Simulation summary

PBEsol predicts that orthorhombic TiPdSi2 (Pmc21, orthorhombic) has an E_form of -0.56 eV atom⁻¹.
PET-OMat-S (machine-learned potential) gives orthorhombic Ca2PdCd (Amm2, orthorhombic) an E_form of -0.50 eV atom⁻¹.
WC predicts that monoclinic Li2HfO3 (C2/c, monoclinic) (remark: doubtful: it includes the strain energy of another functional's geometry) has an E_form of -2.83 eV atom⁻¹. In experiments on it, the formation enthalpy is -1774 kJ/mol (monoclinic, 298 K).
rSCAN gives orthorhombic CoNi2Si6 (Immm, orthorhombic) (remark: doubtful: it includes the strain energy of another functional's geometry) an E_form of -0.39 eV atom⁻¹.
MACE-MPA-0 (machine-learned potential) predicts that a freestanding sheet of vulcanite (CuTe) (1 layer) (remark: doubtful: it includes the strain energy of another functional's geometry) has an E_form of -0.07 eV atom⁻¹.
r²SCAN predicts that rock-salt CsBr (Fm-3m) (remark: doubtful: it includes the strain energy of another functional's geometry) has an E_form of -2.11 eV atom⁻¹. When CsBr (Pm-3m) is measured, the formation enthalpy is -405.8 kJ/mol (298 K).
PBE+D3(BJ) predicts that tetragonal LaSn2Pb (P4/mmm, tetragonal) (remark: doubtful: it includes the strain energy of another functional's geometry) has an E_form of -0.59 eV atom⁻¹.
RPBE gives o-HfO2 (Pca21, orthorhombic) (remark: doubtful: it includes the strain energy of another functional's geometry) an E_form of -3.23 eV atom⁻¹. In the lab, HfO2 (monoclinic, P21/c) shows a formation enthalpy of -1144.7 kJ/mol (298 K).
rVV10 gives orthorhombic PbGeSe2 (Pmn21, orthorhombic) an E_form of -0.40 eV atom⁻¹.
r²SCAN predicts that AlB3Sb2As2 (Pm) has an E_form of 0.23 eV atom⁻¹.
PBEsol predicts that orthorhombic ordered MgCdSn0.5Si0.5O4 (Imm2, orthorhombic) has an E_form of -1.99 eV atom⁻¹.
PBE predicts that tetragonal MoCoNiCu (I-4m2, tetragonal) has an E_form of 0.11 eV atom⁻¹.